First-principles data

formula & symmetry & system & theory & remark & result & observed \\
\hline
LiSn$_4$Te$_7$ & P$\bar{3}$m1 & - & r²SCAN+rVV10 & - & volume 30 Å³/atom & - \\
La$_5$Cu$_2$Au$_3$Al$_{15}$ & I4mm & - & r2SCAN meta-GGA & - & magnetic moment 0.0 μB/atom & - \\
Sc$_4$C$_3$ & I$\bar{4}$3d & temperature: 900, bands: hse06, carriers: electrons, doping: 19 & AMSET without the carriers' screening of phonons (r²SCAN's bands fitted to HSE06's, with spin-orbit coupling) & - & mobility of electrons at 900 K by AMSET 9 cm²/(V s); mobility of electrons at 900 K by AMSET along the second-best axis 9 cm²/(V s); share of polar phonons in the pure crystal's scattering of electrons at 900 K 92 %; rate at which polar phonons scatter electrons in the pure crystal at 900 K 154.1 per ps; mobility with 10¹⁹ electrons per cm³ at 900 K by AMSET 9 cm²/(V s); conductivity with 10¹⁹ electrons per cm³ at 900 K by AMSET 15 S/cm & - \\
Cu$_2$AlS$_3$ & Cc & - & HSE06 hybrid DFT & - & largest atomic moment 0.29 μB; magnetisation 0.10 T & - \\
BaGe$_2$O$_5$ & Cmce & - & r2SCAN meta-GGA & - & electronic permittivity by r2SCAN 3.77 & - \\
CuInSnSe$_4$ & Imma & - & r2SCAN meta-GGA & - & bulk modulus 65 GPa & - \\
Rb$_2$HfS$_4$ & Pbca & - & HSE06 hybrid DFT & - & calculated least direct gap 3.11 eV & - \\
VMo$_4$Si$_3$ & I4/mcm & - & Meep, on r²SCAN & - & wire-grid extinction ratio at 365 nm 37.2 dB; wire-grid transmittance at 365 nm 65 % & - \\
Cr$_3$(PO$_4$)$_2$ & P2$_1$/c & temperature: 300 & Boltzmann equation in PET-OMat, on a structure that the potential relaxed and DFT didn't & without scattering by spins & mean lattice thermal conductivity at 300 K by the Boltzmann equation in a learned potential 4.87 W/(m K); lattice thermal conductivity in its best direction at 300 K by the Boltzmann equation in a learned potential 6.05 W/(m K); lattice thermal conductivity in its worst direction at 300 K by the Boltzmann equation in a learned potential 4.17 W/(m K); ratio of the best direction's lattice thermal conductivity to the worst's at 300 K by the Boltzmann equation in a learned potential 1.45; mean lattice thermal conductivity with one isotope of each element at 300 K by the Boltzmann equation in a learned potential 4.88 W/(m K); lattice thermal conductivity along a at 300 K by the Boltzmann equation in a learned potential 4.38 W/(m K) & - \\
InHf4N3 & P63/mmc & - & r2SCAN meta-GGA & - & root-mean-square Fermi velocity 4.33 10⁵ m/s; plasma frequency along a 2.87 eV; plasma frequency along b 2.87 eV; plasma frequency along c 2.74 eV & - \\
(001)-oriented Gd$_2$O$_2$Te surface & I4/mmm & - & r2SCAN meta-GGA & - & surface energy 0.7 J/m2 & - \\
NdZnBi$_2$ & P4/nmm & - & r²SCAN+rVV10 & - & volume 27 Å³/atom & - \\
hexagonal Dy$_2$O$_3$ & - & - & PBE0 & - & static dielectric constant 19 & Dy2O3 (bixbyite, Ia-3): static permittivity = 11 (approximate value) \\
defect chalcopyrite ZnGa$_2$Te$_4$ & I$\bar{4}$ & - & r2SCAN meta-GGA & - & formation energy -0.5 eV/atom & - \\
Ag$_2$Te$_2$S & C2/m & - & r²SCAN+rVV10 & - & magnetic moment 0.0 μB/atom & - \\
(010)-oriented Li$_6$Au surface & Cmcm & - & DFT (PBEsol) & - & surface energy 0.6 J/m2 & - \\